DFT results

Formula, Space group, System, Method, Mean electron mass [m_e], expt.
CdSbS2Cl, C2/m, -, SOGGA, 0.36, -
ScYSe₂O₆F₂, Pm, -, DFT-PBEsol, 2.36, -
monoclinic benzene (C₆H₆), -, -, rVV10, 1.41, -
Ti₂LaKO₆, Fm-3m, -, DFT-PBEsol, 0.54, -
zinc-blende CdS, -, +3% uniaxial strain along [110], mBJ, 0.25, "unstrained CdS (wurtzite, P63mc): electron mass = 0.21 m_e (300 K)"
CaSc2SiO6, Cc, -, DFT-PBEsol, 2.88, -
Zn₂SeO, P-4m2, -, hybrid DFT (HSE06), 0.15, -
Pb₂HfBaO₆, F-43m, -, GAM, 0.37, -